Calculated properties

monoclinic Al1 Co6 Ga2 (space group C2/m) by PBEsol → volume per atom 11.4 Å³ per atom